| Compound | Space group | System | Functional | Remark | Result |
|---|---|---|---|---|---|
| Ga at the Al Σ11 (113) symmetric tilt GB with [1-10] tilt axis (fcc) | - | substituting for Al 1.3 Å from the boundary plane, one solute atom per 0.93 nm² | r2SCAN meta-GGA | this method missed its lab check | segregation energy from a substitutional site in bulk Al (negative if bound) -0.14 eV |
| 4H-SiC | P6<sub>3</sub>mc | N<sub>C</sub>-C<sub>Si</sub> complex, 4H polytype, charge 0, spin 1/2, on the hexagonal site of C and the quasi-cubic site of Si, about Cs symmetry, nucleus: C with 1 C at 1.57 Å and 3 Si at 1.91 to 1.93 Å, 1.57 Å from the atom with the most spin | r²SCAN on HSE06 geometries | in a test radical the isotropic part was over 25% off the all-electron value | isotropic ¹³C hyperfine coupling a -19.5 MHz; axial ¹³C hyperfine coupling b (A∥ = a + 2b) 1.18 MHz |
| initially unpassivated rhodium (111) surface with oxygen adsorbed to an areal density of 8.0 atoms/nm² | - | 0.75 nm² cell | rev-vdW-DF2//r²SCAN+rVV10 | r2SCAN+rVV10 missed its lab check on level shifts; r2SCAN+rVV10's magnetism here may be an artefact | work function 6.32 eV; change in work function from the unmodified surface 0.88 eV |
| HfSiO4 | I41/amd | Cu on Hf's site, charge +1, spin 2, about C1 symmetry, nucleus: O with 1 Si at 1.63 Å, 1 Cu at 1.97 Å and 1 Hf at 2.28 Å, 1.97 Å from the atom with the most spin | r²SCAN on HSE06 geometries | a lower, rearranged state exists; in a test radical the isotropic part was over 25% off the all-electron value | isotropic ¹⁷O hyperfine coupling a -18.2 MHz; axial ¹⁷O hyperfine coupling b (A∥ = a + 2b) -5.38 MHz |
| h-BN | P63/mmc | C on B's site next to C on N's site, at the measured lattice, charge +1, spin 1/2, about C2v symmetry, nucleus: N with 3 B at 1.43 to 1.46 Å, 4.28 Å from the atom with the most spin | HSE06 hybrid DFT | - | net p spin on the atom (in its PAW sphere) 0.019 electrons |
| HfO<sub>2</sub> | Pca2<sub>1</sub> | point defect La<sub>Hf</sub>, charge +2, spin 3/2, about C1 symmetry, nucleus: La with 8 O at 2.28 to 2.95 Å, part of the defect, 4.67 Å from the atom with the most spin | DD-PBE0 on HSE06 geometries | a lower, rearranged state exists; the ground state is unsure; the defect's images may have set the spin's place; the electron may be partly the host's own | net spin on the atom (in its Voronoi cell) 0.044 electrons |
| fully strained Al<sub>0.25</sub>Ga<sub>0.75</sub>N epilayer on GaN(0001) | - | Ga atom (bonded to 3 N at 1.95 to 2.00 Å; 1.9 Å from the defect's centre; 6.1 Å into the GaN from the interface at the Ga face (0001) of GaN) at an N vacancy (charge 0; spin moment 1 μB; 6.2 Å into the GaN from the interface at the N face (000-1) of GaN) in a stack | r²SCAN ΔSCF on HSE06 geometries | atoms' shifts narrowly missed their lab check; one small model of the interface; the alloy is an ordered stand-in; the mean of any spin-split line | core-level Ga 2p binding-energy shift (relative to the mean line inside the GaN without the defect) -0.25 eV |
| a-In-Zn-O (cation ratio In:Zn = 1:2) | - | O atom (bonded to 1 In and 3 Zn; 3.86 Å from the defect) at interstitial H (charge -1; as H on metal; nearest metals Zn at 1.7 Å, In at 2.0 Å, Zn at 2.7 Å, In at 2.8 Å and Zn at 2.9 Å) | r2SCAN meta-GGA | not checked against measurements; a learned potential made the glass; usually not the lowest form at this charge; includes a lasting rearrangement of the glass; without the cell's charged background, about 0.2 eV higher per unit of positive charge; with the core hole its sign may differ | initial-state O 1s binding-energy shift (relative to its element's mean in the defect-free film) 0.08 eV; initial-state O 1s binding-energy shift (relative to the same atom without the defect) -0.17 eV |